Simulation summary

PBE+rVV10L run on InGa2AlSb4 [Pmm2, #25], neutral Ga-on-Sb antisite defect (next to 2 Al and 2 Ga), under -1.6% of biaxial strain in the (001) plane ({001} on the underlying tetragonal axes), 32-atom cell, from the pure elements (remark: doubtful: it includes the strain energy of another functional's geometry) finished: defect formation enthalpy ΔHf = 1.20 eV
DFT (r2SCAN) run on C49 TiSi2 [Cmcm], neutral Si vacancy (8-fold site), 30-atom cell, Si-rich (remark: doubtful: it includes the strain energy of another functional's geometry) finished: defect formation enthalpy ΔHf = 1.26 eV
DFT (r2SCAN) run on CaCu5-type YCu5 [P6/mmm, #191], neutral Y vacancy, 36-atom cell, Cu-rich finished: defect formation enthalpy ΔHf = 1.99 eV
DFT (PBEsol) run on Na6LiAgS4 [P-1, #2], neutral Na vacancy (4-fold site), 24-atom cell, from the pure elements finished: defect formation enthalpy ΔHf = 3.17 eV
DFT (LDA) run on In2AlN3 [P3m1], neutral N vacancy (site 2 of 6), 48-atom cell, from the pure elements (remark: doubtful: it includes the strain energy of another functional's geometry) finished: defect formation enthalpy ΔHf = 3.67 eV
PBE+D4 run on BiTe [P-3m1], neutral Te-on-Bi antisite (site 3 of 3), 36-atom cell, Bi-rich (remark: doubtful: it includes the strain energy of another functional's geometry) finished: defect formation enthalpy ΔHf = 0.54 eV
PBE+D3 run on GaAl5Sb6 [Pm], neutral Sb vacancy (site 6 of 6), 24-atom cell, from the pure elements (remark: doubtful: it includes the strain energy of another functional's geometry) finished: defect formation enthalpy ΔHf = 3.27 eV
PET-OMat-S (machine-learned potential) run on elpasolite Cs2AgInCl6, neutral Cl vacancy, 30-atom cell, from the pure elements finished: defect formation enthalpy ΔHf = 2.29 eV
PET-OMat-S+D3(BJ) (machine-learned potential) run on W2Mo2S5Se3 [P3m1, #156], neutral S vacancy (site 4 of 5), 36-atom cell, from the pure elements finished: defect formation enthalpy ΔHf = 3.78 eV
DFT (PBEsol) run on galena (PbS) [Fm-3m], neutral S vacancy, 32-atom cell, S-rich finished: defect formation enthalpy ΔHf = 2.09 eV
DFT (PBEsol) run on Cd3ZnTe4 [P-43m, #215], neutral native Cd interstitial, 32-atom cell, from the pure elements finished: defect formation enthalpy ΔHf = 1.67 eV
r2SCAN+D3(BJ) run on WMoS3Te [P3m1], neutral Te-on-Mo antisite, 24-atom cell, from the pure elements finished: defect formation enthalpy ΔHf = 5.08 eV
PBE+D3(BJ) run on Sb2S3 [R-3m, #166], neutral S-on-Sb antisite defect, under +1.5% of biaxial strain in the (0001) plane, 35-atom cell, S-rich finished: defect formation enthalpy ΔHf = 1.20 eV
SevenNet-0 (machine-learned potential) run on ScGe2SbTe5 [P3m1, #156], neutral Te vacancy (next to 6 Ge), 36-atom cell, from the pure elements (remark: doubtful: it includes the strain energy of another functional's geometry) finished: defect formation enthalpy ΔHf = 1.54 eV
DFT (PBE) run on Cu2CdSiSe4 [I-4, #82], neutral Cd vacancy, 32-atom cell, from the pure elements finished: defect formation enthalpy ΔHf = 1.51 eV
DFT (r2SCAN) run on orthorhombic Cd2SnO4, neutral Sn-on-Cd antisite defect, 28-atom cell, from the pure elements (remark: doubtful: it includes the strain energy of another functional's geometry) finished: defect formation enthalpy ΔHf = 0.84 eV
PBE+D3(BJ) run on Mo2S3Se [P-3m1], neutral Mo vacancy (next to 6 S), 36-atom cell, from the pure elements finished: defect formation enthalpy ΔHf = 6.89 eV
DFT (PBEsol) run on GeSi2 [I-4m2], neutral Si vacancy (next to 4 Si), 30-atom cell, Si-rich finished: defect formation enthalpy ΔHf = 3.52 eV
PET-OMat-S (machine-learned potential) run on PdNiAs [P31m, #157], neutral Pd vacancy, 27-atom cell, from the pure elements finished: defect formation enthalpy ΔHf = 0.41 eV
PET-MAD-S 1.6 (machine-learned potential) run on Mg14AgSb [P-6m2, #187], neutral Mg vacancy (next to 10 Mg and 2 Sb), 32-atom cell, from the pure elements finished: defect formation enthalpy ΔHf = 0.63 eV
PBE+D3(BJ) run on In4Al2PSb5 [P3m1, #156], neutral Al-on-In antisite defect (site 1 of 4), 36-atom cell, from the pure elements (remark: doubtful: it includes the strain energy of another functional's geometry) finished: defect formation enthalpy ΔHf = -0.41 eV
PET-MAD-S 1.6 (machine-learned potential) run on HfSSe [P-6m2, #187], neutral native S interstitial, 24-atom cell, from the pure elements (remark: doubtful: it includes the strain energy of another functional's geometry) finished: defect formation enthalpy ΔHf = 0.57 eV
DFT (PBE) run on GeSi5 [Cmc21, #36], neutral Si vacancy (site 2 of 5), 36-atom cell, Ge-rich (remark: doubtful) finished: defect formation enthalpy ΔHf = 3.52 eV
AM05 run on Nb2CAs MAX phase [P63/mmc, #194], neutral H interstitial, 32-atom cell, from the pure elements (remark: doubtful: it includes the strain energy of another functional's geometry) finished: defect formation enthalpy ΔHf = 1.15 eV
DFT (PBEsol) run on W2MoSi6 [C2/m, #12], neutral Si vacancy (next to 3 Mo, 5 Si and 2 W), 27-atom cell, from the pure elements finished: defect formation enthalpy ΔHf = 3.01 eV
MACE-MPA-0 (machine-learned potential) run on TiNbCo4 [F-43m, #216], neutral Nb vacancy, 24-atom cell, from the pure elements finished: defect formation enthalpy ΔHf = 2.73 eV
PET-OMat-S (machine-learned potential) run on WMo3Te8 [P-6m2, #187], neutral W-on-Te antisite defect (site 3 of 4), 36-atom cell, from the pure elements (remark: doubtful: it includes the strain energy of another functional's geometry) finished: defect formation enthalpy ΔHf = 4.39 eV
PET-OMat-S (machine-learned potential) run on InGa2Al3N6 [Cm, #8], neutral Al vacancy (site 3 of 3), 36-atom cell, from the pure elements finished: defect formation enthalpy ΔHf = 9.00 eV
r2SCAN+rVV10 run on Sn4S7Se [Pm, #6], neutral S vacancy (site 7 of 7), 24-atom cell, from the pure elements (remark: doubtful: it includes the strain energy of another functional's geometry) finished: defect formation enthalpy ΔHf = 1.92 eV
r2SCAN+rVV10 run on Ga3Al3As5Sb [P3m1], neutral Ga vacancy (next to 3 As and 1 Sb), 48-atom cell, from the pure elements (remark: doubtful: it includes the strain energy of another functional's geometry) finished: defect formation enthalpy ΔHf = 3.01 eV
DFT (PBEsol) run on TiWSi4 [F222, #22], neutral Si vacancy (next to 9 Si, 3 Ti and 2 W), 36-atom cell, from the pure elements finished: defect formation enthalpy ΔHf = 1.68 eV
DFT (PBE) run on In2SbAs [P-4m2, #115], neutral native As interstitial, 32-atom cell, from the pure elements finished: defect formation enthalpy ΔHf = 1.84 eV